First-principles data

At the B1WC level, Ba₂LaTaO₆ (barium lanthanum tantalum oxide) (space group #148) (-2.4% biaxial strain in the (10-10) plane) shows a calculated minimum direct energy gap of 5.125 eV.
According to r²SCAN, SrCa₂Cu intermetallic (space group #99) (on the lattice of SrCa2Au) has a density of states N(E) averaged over approximately EF ± 0.2 eV of 0.918 states/eV per atom, an average Fermi velocity of 3.556 10⁵ m/s, an orientationally averaged unscreened plasma frequency of 3.579 eV, an intraband plasma energy for polarisation parallel to the basal plane of 3.436 eV, an intraband plasma frequency ωp (E ∥ c) of 3.849 eV and a direction-averaged ρλ of 19.83 10⁻¹⁶ Ω m².